compound, symmetry, theory, calculated band gap [eV]
PdCsO6I, "P312, No. 149", HSE06, 3.37